Simulation summary

r²SCAN linear response, Monte Carlo gives Fe2Na3O4 (C2221) (transition: Curie) a linear-response Curie temperature TC of 441 K.